Mo(OH)Cl₄(a) → MoOCl₄(a) + H(a) on the Si-terminated (112) face of the tetragonal polymorph of MoSi₂ | optB88-vdW//rev-vdW-DF2 (remark: this method puts whole depositions too far uphill; the surface itself rearranges) | ΔE_rxn (species adsorbed separately): -0.09 eV
Ir(111) (clean surface), reaction Ru(tmm)(CO)3 → Ru(tmm)(CO)2* + CO* (Ru(tmm)(CO)3 = tricarbonyl(trimethylenemethane)ruthenium), supercell area of 1.02 nm² | r2SCAN+rVV10 | dTS(Ru–C) of the bond cleaved in the reaction: 2.91 angstrom | lower bound on the imaginary frequency of the transition state: 72 cm-1
Ge–O bond cleavage in Ge(OH)₃-OGe(OH)₃ (a cluster model of GeO₂) by H₂PO₄⁻ in aqueous solution, 3 additional explicit water molecules, 1 M etchant, associative mechanism | PBE0-D3(BJ)/SMD//B3LYP-D4 (remark: this method missed its lab check; in ωB97M-V/SMD it lies below a neighboring minimum, so is no barrier from that side) | G_rel of the 3rd TS (Ge-O bond-breaking step, T = 25 °C, zero at isolated reactants): 14.9 kJ/mol
substrate-free HfO₂ film 6 cation layers thick, cut parallel to the (110) plane of the tetragonal P42/nmc crystal, hkl in the 3.6 × 3.6 × 5.2 Å cell setting, 2 H₂O/26 Å² adsorbed on each face | PBEsol on r2SCAN+rVV10 geometries (remark: not checked against measurements) | ΔE_bulk of the parent phase relative to the m-phase (P21/c): 134.8 meV per cation
In-Ga-Zn oxide (amorphous, 1:3:2 metal atomic ratio), O atom (bonded to 1 In, 1 Ga and 2 Zn; 3.05 Å from the defect) at an O vacancy (charge +2; the missing O was bonded to 1 In, 1 Ga and 1 Zn; nearest metals Zn at 2.4 Å, In at 2.5 Å, Ga at 2.8 Å, Zn at 3.1 Å and Zn at 3.3 Å) | r²SCAN (remark: not checked against measurements; a learned potential made the glass; without the cell's charged background, about 0.2 eV higher per unit of positive charge; with the core hole its sign may differ) | O 1s binding energy shift in the initial-state approximation, relative to the O mean in the pristine film: 0.30 eV | initial-state chemical shift of the O 1s XPS binding energy from the same atom's defect-free value: -0.15 eV
zincblende boron monoarsenide, substitutional P on the As site, electrically neutral | PBEsol (partly with r2SCAN force constants) + T-matrix and Boltzmann transport (remark: the same calculation in r2SCAN missed its lab check) | lattice heat conductivity for 1 × 10¹⁷ defects per cubic centimetre at 300 K: 1240 W/(m K) | κL at 300 K with 1 × 10¹⁸ defects/cm³: 1150 W/(m K) | lattice heat conductivity for 1 × 10¹⁹ defects per cubic centimeter at 300 K: 720 W/(m K) | 300 K lattice thermal conductivity at a defect density of 1E20 cm-3: 254 W/(m K) | phonon thermal conductivity at 300 K and a defect density of 1 × 10²¹ cm⁻³: 95.5 W/(m K)
symmetric TiN(001)/a-HfO₂/TiN(001) capacitor structure, interface index 2 | LAK (remark: one small model of the interface; the same calculation in HSE06 failed its lab check) | conduction band offset between the metal Fermi level and the oxide, E_CBM − EF: 0.72 eV
electron-attachment-induced fragmentation of vapor-phase CF₃CH₂I into CF₃CH₂⁻ and neutral I, parent molecule: 1,1,1-trifluoro-2-iodoethane | CCSD(T)//ωB97X-D3(BJ) (remark: not checked against measurements) | thermodynamic threshold (T = 0 K): 0.87 eV